| compound | method | remark | formation energy when neutral (from black P and bcc W) [eV] |
|---|---|---|---|
| P on W's site in free-standing monolayer 2H-WS2 | r2SCAN+rVV10 | not checked against measurements | 5.33 |